Calculated properties

ωB97M-V//ωB97X-D3(BJ) gives the gas-phase unimolecular decomposition of the Al(SiH3)Cl2 cation to the AlCl2 cation and neutral SiH3 (remark: not checked against measurements) a dissociation energy at 0 K of 1.27 eV. ωB97M-V//ωB97X-D3(BJ) gives the gas-phase dissociation APTES⁺ → CH3CH2OSi(CH2CH2CH2)(OCH2CH3)2 + NH2⁺ (parent molecule: (3-aminopropyl)triethoxysilane) (remark: not checked against measurements) a dissociation energy at 0 K of 6.90 eV. ωB97M-V//ωB97X-D3(BJ) predicts that the gas-phase dissociation C2F5Cl⁻ (much stretched) → CF2Cl⁻ + CF3 (parent molecule: chloropentafluoroethane) (remark: not checked against measurements) has a dissociation energy at 0 K of 2.54 eV. ωB97M-V//ωB97X-D3(BJ) gives the gas-phase dissociation ZrCpBr⁻ → ZrCp⁻ + Br (remark: not checked against measurements; a ground state's spin is unsure; spin-contaminated) a dissociation energy at 0 K of 5.03 eV. ωB97M-V//ωB97X-D3(BJ) predicts that the gas-phase dissociation GeEtCl2⁺ → GeCl2⁺ + C2H5 (remark: not checked against measurements) has a dissociation energy at 0 K of 3.72 eV. ωB97M-V//ωB97X-D3(BJ) predicts that the gas-phase dissociation InF3(SMe2)⁻ → InF2(SMe2) + F⁻ (remark: not checked against measurements) has a dissociation energy at 0 K of 2.79 eV. ωB97M-V//ωB97X-D3(BJ) predicts that the gas-phase dissociation TeEt2⁻ (in loosely held pieces) → TeEt + C2H5⁻ (remark: not checked against measurements; the ion is at best metastable) has a dissociation energy at 0 K of 2.07 eV. ωB97M-V//ωB97X-D3(BJ) predicts that Co⁺ production from gas-phase CoO⁺ by loss of atomic oxygen (remark: not checked against measurements; unsure, as CCSD(T) disagrees) has a dissociation energy at 0 K of 2.62 eV. ωB97M-V//ωB97X-D3(BJ) gives the gas-phase dissociation ZnCl(NH2)⁻ → ZnCl + NH2⁻ (remark: not checked against measurements) a dissociation energy at 0 K of 3.24 eV. ωB97M-V//ωB97X-D3(BJ) gives the dissociation of gaseous In(NH2)3⁻ into In(NH2)2 and NH2⁻ (remark: not checked against measurements) a dissociation energy at 0 K of 2.86 eV. ωB97M-V//ωB97X-D3(BJ) gives the gas-phase dissociation AsMe2(SMe)⁻ → AsMe(SMe) + CH3⁻ (remark: not checked against measurements; the ion is at best metastable) a dissociation energy at 0 K of 2.30 eV. ωB97M-V//ωB97X-D3(BJ) gives the gas-phase dissociation NbO(OH)3⁻ → Nb(OH)3⁻ + O (remark: not checked against measurements) a dissociation energy at 0 K of 7.60 eV.